Computed values

* MgYAl4 (P-3m1): SCAN formation energy -0.3 eV per atom
* Mg2Sc2Pt4B (I4/mmm): HSE formation energy -0.9 eV per atom
* AgInTe2 (P-4m2): PET-OMat-S (machine-learned potential) formation energy -0.3 eV per atom [expt.: AgInTe2 (I-42d): formation enthalpy -123 kJ/mol, or -0.3187 eV/atom]
* rock-salt GaP (Fm-3m): HSE formation energy 0.0 eV per atom [expt.: GaP (sphalerite, F-43m): formation enthalpy -24.4 kcal/mol (298 K, dissociation pressure)]
* Ge3Sn5 (P-43m): LDA formation energy 0.0 eV per atom
* PbHg2Zn2Se5 (I-4m2): mBEEF formation energy -0.4 eV per atom
* Hf2PtSe6 (R-3): r2SCAN+D3(BJ)+SOC (remark: doubtful: it includes the strain energy of another functional's geometry) formation energy -1.1 eV per atom
* Mg2ScPb (P4/mmm): rVV10 formation energy -0.2 eV per atom
* Mn4GaAl (Cmmm): r2SCAN+rVV10 (remark: doubtful: a missing or small moment may come from starting with too little spin, or none) formation energy 0.0 eV per atom
* orthorhombic Ti3Sn: BEEF-vdW formation energy -0.3 eV per atom
* K2HfCl2I4 (C2/m): rev-vdW-DF2 formation energy -1.8 eV per atom
* MgCdTe2 (Cm): GGA-PBEsol formation energy -0.6 eV per atom
* Sc2NiAg (P4/mmm): r²SCAN formation energy -0.4 eV per atom
* KBaGaO3 (C2/m): PBEsol+D3(BJ) (remark: doubtful: it includes the strain energy of another functional's geometry) formation energy -1.9 eV per atom
* TiCuAl2 (P4/mmm): GGA-PBEsol formation energy -0.4 eV per atom
* Lu2AgP2O (C2/m): r²SCAN formation energy -1.8 eV per atom
* Nb3Co2Ga3 (P-62m): HSE formation energy -0.3 eV per atom
* TaMoIr2 (Pmmm): GGA-PBEsol formation energy -0.5 eV per atom
* YLuF2Cl4 (C2): r²SCAN formation energy -3.2 eV per atom
* SrB2HfO6 (R-3c): SevenNet-l3i5 (machine-learned potential) formation energy -3.0 eV per atom
* Al4TeSeS2 (R3m): HSE06+D3(BJ) formation energy -0.8 eV per atom
* Mg3ZnSe4 (R-3m): LAK (remark: doubtful: it includes the strain energy of another functional's geometry) formation energy -1.1 eV per atom
* ZrZn2Si (P4/mmm): r²SCAN formation energy -0.4 eV per atom
* BaMg2AgGa (I4mm): AM05 (remark: doubtful: it relaxed to a cell whose proportions differ from the given one's by over 8%) formation energy -0.2 eV per atom
* Be2Zn4S5Se (P3m1): GGA-PBEsol formation energy -0.8 eV per atom
* CsRbS2 (Pmc21): PET-OMAD-S+D3(BJ) (machine-learned potential) formation energy -1.1 eV per atom
* Al4SiO8 (C2/m): N12 (remark: doubtful: it includes the strain energy of another functional's geometry) formation energy -2.9 eV per atom
* LaAl2Sb (P4/mmm): MS-B86bl (remark: doubtful: it includes the strain energy of another functional's geometry) formation energy -0.5 eV per atom
* YPt4Ag (F-43m): SCAN (remark: doubtful: it includes the strain energy of another functional's geometry) formation energy -0.9 eV per atom
* Au2CdGeSe2Te2 (C2): r²SCAN (remark: doubtful: it includes the strain energy of another functional's geometry) formation energy -0.2 eV per atom
* YRhNiB2C (I-4m2): LAK formation energy -0.6 eV per atom
* Au3SF2 (Immm): rVV10 formation energy -0.4 eV per atom